{"compound": "molecule of O₂ occupying an interstice in an amorphous oxide of In and Ga in the atomic ratio 1:1", "system": "at the edge of a void, where it stays an S = 1 O₂ molecule at net charge 0, neither O attached to a metal atom", "method": "HSE06", "remark": "a learned potential made the glass; not checked against measurements, and a related check on crystals missed; one site in one model", "effective U of the defect [eV]": 0.25}
{"compound": "methyl-terminated OSG (SiCOH) with Me/Si = 1.0 (Si₂₂C₂₂O₃₃H₆₆ cell)", "system": "reaction Si-CH3 + H2O → Si-OH + CH4 of one molecule with one Si-CH3 bond, arithmetic mean across 3 typical bonds", "method": "PBE0-D3(BJ) on r2SCAN+rVV10 geometries", "remark": "barely checked against measurements; the glass is a bond-switching model; probably about 0.2 eV too low, to judge by coupled cluster on molecules", "reaction barrier measured from the free molecule and the empty glass [eV]": 1.94, "activation barrier ΔE‡ referenced to the molecule's most stable precursor state at the bond [eV]": 2.20}
{"compound": "SiO adsorbate on the silicon-terminated (111) face of TiSi₂ in the C54 structure", "method": "RPBE//rev-vdW-DF2", "remark": "the same calculation in rev-vdW-DF2 missed its lab check", "adsorption energy E_ads (negative = bound) [eV]": -1.71, "energy of formation from H₂O(g), SiH₄(g) and H₂(g) [eV]": -0.36}
{"compound": "interstitial O in non-crystalline In-Zn oxide of metal ratio In:Zn = 1:2", "system": "at a site where it rests at charge 0 as a peroxide ion, with O bonded to Zn at 2.05 Å, Zn at 2.05 Å, Zn at 2.09 Å, and O bonded to Zn at 2.04 Å, In at 2.19 Å", "method": "HSE06 (relaxed in HSE06)", "remark": "a learned potential made the glass; not checked against measurements, and a related check on crystals missed; one site in one model", "transition level ε(0/1−) measured down from the CBM [eV]": -0.22, "transition level ε(1−/2−) measured down from the CBM [eV]": 1.52, "transition level ε(0/2−) measured from the VBM [eV]": 1.44, "transition level ε(0/1−) measured from the VBM [eV]": 2.31, "transition level ε(1−/2−) measured from the VBM [eV]": 0.57}
{"compound": "hydrogen-covered silicon (001) 2×1 surface", "system": "reaction PH3(g) + H* → PH2* + H2(g) (exchange with a surface group; the two bonds swap partners) at a surface Si atom, 2.36 nm² surface cell", "method": "transition-state theory on RPBE//r2SCAN+rVV10", "remark": "not checked against measurements", "log10 of the reaction rate per free site in s⁻¹ from the gas at 1 Torr and 400 °C": -14.3, "log10 of the reaction rate per free site in s⁻¹ from the gas at 1 Torr and 600 °C": -10.3, "log10 of the reaction rate per free site in s⁻¹ from the gas at 1 Torr and 800 °C": -7.7, "log10 of the reaction rate per free site in s⁻¹ from the gas at 1 Torr and 1000 °C": -5.9}
{"compound": "reaction H₂O₂ + Ti(OH)₃(NHTi(OH)₃) → Ti(OH)₃(OOH) + Ti(OH)₃(NH₂) in aqueous solution", "system": "non-ionized species at 1 mol·L⁻¹ in pure water, solvent not modeled explicitly", "method": "PBE0-D3(BJ)/SMD//B3LYP-D4", "remark": "checked against only a few measurements", "free energy of reaction ΔGr (T = 25 °C) [kJ mol⁻¹]": -71.7}
{"compound": "gas-phase dissociation SnMe3(SMe) → SnMe3 + SMe", "method": "r2SCAN-D4//ωB97X-D3(BJ)", "remark": "not checked against measurements", "bond strength (BDE, 0 K) [eV]": 2.93}
{"compound": "Ir substituting for Al at the asymmetric 52.2° grain boundary (3 -4 0)/(2 -11 10) (Σ75) in CsCl-type IrAl", "system": "lowest arrangement found, 2.98 antisite atoms per nm²", "method": "LAK + Landauer transport", "remark": "the same calculation in r2SCAN missed its lab check on pure metals' clean boundaries; may not be converged", "RA product [fΩ m²]": 10.4, "average probability of electron reflection [%]": 74.5, "area-normalized Landauer conductance [×10¹⁵ S/m²]": 0.07181}
{"compound": "Si₃N₄/Si(111) interface", "system": "Si atom (bonded to 4 Si at 2.34 to 2.37 Å; 7.0 Å into the Si from the interface) in a stack", "method": "r2SCAN ΔSCF on HSE06 geometries", "remark": "atoms' shifts narrowly missed their lab check; one small model of the interface; the frozen core made Si's shifts 12% too large in test molecules", "Si 2p core-level shift with respect to the mean binding energy in the silicon interior [eV]": 0.00}
{"compound": "isolated Pt⁰–Pt⁰ atom pair", "system": "lowest-energy state found, with respect to the isolated atoms", "method": "scalar-relativistic CCSD(T)", "remark": "not checked against measurements", "interaction energy at a separation of 0.45 Å [eV]": 7966.7, "interaction energy at a separation of 1 Å [eV]": 329.9, "interaction energy at a separation of 1.1 Å [eV]": 204.0}
{"compound": "In adatom on free-standing monolayer h-BN", "method": "HSE06", "remark": "the conduction band edge is a weakly bound state; such values missed their lab check", "transition level ε(1+/0) measured down from the CBM [eV]": 3.26}
{"compound": "amorphous Ga-Zn mixed oxide with a molar Ga-to-Zn ratio of 1:2", "system": "O atom (neighbours Ga at 1.81 Å (which has 4 O), Ga at 1.88 Å (3 O), Zn at 1.93 Å (4 O); 2.65 Å from the defect) at an O vacancy (charge +1; the missing O was bonded to 2 Ga and 2 Zn; nearest metals Ga at 1.7 Å, Zn at 2.4 Å, Zn at 2.7 Å, Ga at 2.9 Å and Zn at 3.3 Å)", "method": "r2SCAN", "remark": "not checked against measurements; a learned potential made the glass; it may ionize in a larger cell; this form is never the stable one in HSE06", "contact hyperfine parameter for O-17 [MHz]": -76.0, "smallest-magnitude principal component of the oxygen-17 hyperfine interaction [MHz]": -64.0, "principal ¹⁷O HFCC (middle in magnitude) [MHz]": -65.0, "principal value of A(¹⁷O) with the largest magnitude [MHz]": -100}
{"compound": "fluorinated (111) surface of cubic bixbyite In₂O₃, 3.4 F atoms/nm²", "system": "ligand transfer F* + SiHCl(CH3)2 → H* + SiFCl(CH3)2, which hands H to a top In atom (originally bonded to 3 O and 3 F), 1.78 nm² surface cell", "method": "rev-vdW-DF2//r2SCAN+rVV10", "remark": "r2SCAN+rVV10 missed its lab check on barriers", "activation energy Ea, referenced to the adsorbed state [eV]": 0.89, "transition state energy with respect to the separated reactants [eV]": 0.51, "activation energy of the reverse reaction, measured from the adsorbed products [eV]": 0.93, "max_(i<j) (Ej − Ei) along the reaction path, including desorption [eV]": 0.89}
{"compound": "reaction Ti(CH3CH(CH3)O)4(NH)* → Ti(CH3CH(CH3)O)4* + NH* on N/Ti-terminated TiN(100)", "method": "RPBE//rev-vdW-DF2", "remark": "this method puts whole depositions too far uphill", "reaction energy for separately adsorbed reactants and products [eV]": 0.64}
{"compound": "reaction S(O)₂(OH)(OOH) + Si(OH)₃(CH₂SiH₃) → H₂SO₄ + Si(OH)₃(OCH₂SiH₃) in aqueous solution", "system": "non-ionized species at 1 mol·L⁻¹ in pure water, solvent not modeled explicitly", "method": "ωB97M-V/SMD//B3LYP-D4", "remark": "checked against only a few measurements", "free energy of reaction ΔGr (T = 25 °C) [kJ mol⁻¹]": -329.1, "electronic reaction energy [kJ mol⁻¹]": -334.0}
{"compound": "a single W adatom on W(110) with Zn in a quarter of its top layer", "method": "PBEsol", "remark": "not checked against measurements; the added element's arrangement is assumed", "surface migration energy by the hopping mechanism, easiest direction [eV]": 1.854}